First-principles data

α-Ga₂O₃ (R-3c) with a 6.25% Ge fraction on the Ga sublattice (2.6×10²¹ cm⁻³), neutral dopants arranged periodically, fixed undoped r2SCAN cell, without spin-orbit interaction by TASK on r2SCAN geometries (remark: the same calculation in HSE06 missed its lab check) → optical effective mass for the same electron doping modeled by a rigid Fermi-level shift in the undoped host 0.539 m_e, bare plasma frequency ωp of the pristine host under rigid-band n-type doping to the same carrier density 2.57 eV
w-aluminium nitride, defect pair of Ga incorporated on the Al sublattice and Ge incorporated on the Al sublattice, charge 0, spin 1/2, about Cs symmetry, nucleus: Al with 4 N at 1.86 to 1.89 Å, 3.19 Å from the atom with the most spin by DD-PBE0 on HSE06 geometries (remark: this charge is never the stable one) → quadrupole coupling constant CQ(²⁷Al) 1.82 MHz, N↑ − N↓ in the atom's Voronoi cell 0.015 electrons
scandium at the Σ11 (332)[11̄0] symmetric tilt boundary of body-centered cubic Mo, solute swapped for a Mo atom 3.8 Å from the plane of the boundary, one per 0.93 nm² of boundary area by r²SCAN (remark: this method missed its lab check) → energy of the segregated solute minus that of the solute on a substitutional site in bulk Mo 0.05 eV
tantalum disilicide (No. 180), Cd incorporated on the Si sublattice by optB86b-vdW on r2SCAN geometries (remark: not checked against measurements) → heat of solution of cadmium (references: bulk Cd and bulk Si) 1.99 eV
the reaction H2* + Cl* → HCl* + H* on Al-terminated NiAl(100) by harmonic transition-state theory on r2SCAN+rVV10//rev-vdW-DF2 (remark: the same calculation in rev-vdW-DF2 missed its lab check on barriers; only an estimate, as no saddle converged; a reactant or product has no intact minimum) → log10 of the site-normalized forward rate constant in s⁻¹ at unit coverages, 200 °C -6.5, log10 of the site-normalized forward rate constant in s⁻¹ at unit coverages, 300 °C -3.7, log10 of the site-normalized forward rate constant in s⁻¹ at unit coverages, 400 °C -1.7
indium gallium oxide (amorphous, 2 In per 1 Ga), In atom (bonded to 5 O; 2.67 Å from the defect) at interstitial H (charge +1; as a hydroxyl; nearest metals Ga at 2.5 Å, In at 2.7 Å, In at 2.8 Å, Ga at 3.1 Å and In at 3.1 Å) by HSE06 on r2SCAN geometries (remark: such values missed their lab check, which had only other elements; a learned potential made the glass; includes a lasting rearrangement of the glass) → C_Q (e²qQ/h) of ¹¹⁵In 269 MHz
tetragonal strontium titanium trioxide (No. 140), Ru incorporated on the Ti sublattice, μ_tot(q = +1) = 3 μB, μ_tot(q = 0) = 2 μB by HSE (remark: depends on the cell's size; may include a distortion of the host itself) → generalised configuration coordinate offset ΔQ between the +1 and 0 charge states 1.46 amu^½ Å, largest atom displacement on changing charge state, +1/0 0.09 angstrom
gaseous Sn(CH2Ph)Cl3, name: (benzyl)trichlorotin by binary-encounter-Bethe (BEB) theory on G0W0 levels//ωB97X-D3(BJ) (remark: not checked against measurements) → total ionisation cross section σ_ion for 70 eV electrons 30.1 Å², total ionisation cross section σ_ion for 100 eV electrons 28.8 Å², total ionisation cross section σ_ion for 200 eV electrons 22.3 Å², total ionisation cross section σ_ion for 500 eV electrons 12.8 Å², total ionisation cross section σ_ion for 1000 eV electrons 7.69 Å²
reaction 21/2 [AlH(CH3)2]2(g) + 3 [CuI]3(g) → Cu9Al4(s) + 8 Al(CH3)3(g) + 9 Al(CH3)2I(g) + 21/2 H2(g) by RPBE//rev-vdW-DF2 (remark: this method missed its lab check, putting depositions too far uphill) → ΔEel for the reaction -3.35 eV, free energy of reaction, ΔGr, at 200 °C and a partial pressure of 1 bar for each gas -13.40 eV, free energy of reaction, ΔGr, at 300 °C and a partial pressure of 1 bar for each gas -15.33 eV, free energy of reaction, ΔGr, at 400 °C and a partial pressure of 1 bar for each gas -17.27 eV
a-SiO₂ with OH coverage of 4.1 nm⁻², Ge atom (in GeI2; bonded to 2 I, and to 2 O of the surface) of the adsorbed product of the step O-H* + O-GeI3* → (O)2GeI2* + HI (earlier: GeI4 binds at O-H and loses I as HI), surface coverage 0.69 nm⁻² by r2SCAN ΔSCF on r2SCAN+rVV10 geometries (remark: not checked against measurements; one small patch, and a learned potential made the glass; the surface is metastable, as it has a lower form; a 3p hole stands in for the 3d one; the product may have lower forms) → Ge 3d5/2 BE shift from Ge with 4 bonded I neighbors in GeI₄ vapor 0.24 eV, initial-state contribution to the Ge 3d5/2 core-level shift relative to Ge bonded to 4 I in gas-phase GeI₄ 0.37 eV, Ge 3d5/2 BE shift due to final-state effects, referenced to Ge with 4 bonded I neighbors in GeI₄ vapor -0.13 eV
2H-tungsten(IV) selenide, Se vacancy, μ_tot(q = 0) = 0 μB, μ_tot(q = -1) = 1 μB by DD-r2SCAN + one-dimensional multiphonon theory with HSE06 coupling (remark: from an extrapolated curve; such values missed their lab check badly, and real capture can be far faster) → electron capture cross section by direct multiphonon emission at room temperature for the defect in charge state 0 2.9e-16 cm²
amorphous In-Ga-Zn oxide (In:Ga:Zn = 1:4:1), Ga atom (bonded to 4 O; 3.33 Å from the defect) at an O vacancy holding one H (charge +1; as H on metal; the missing O was bonded to 2 Ga and 1 Zn; nearest metals Zn at 1.6 Å, Ga at 1.7 Å, Ga at 3.1 Å, Ga at 3.1 Å and Ga at 3.3 Å) by r²SCAN (remark: such values missed their lab check; a learned potential made the glass) → gallium-71 quadrupolar coupling C_Q -25.5 MHz, electric field gradient asymmetry parameter 0.52